First-principles data

r2SCAN meta-GGA run on K2AgF4 (P21/c), (10-2) surface finished: surface energy = 0.20 J/m²
HSE06 hybrid DFT run on CeF7Zr (P21, monoclinic) finished: bulk modulus in HSE06 = 52 GPa, shear modulus in HSE06 = 25 GPa, Young's modulus in HSE06 = 65 GPa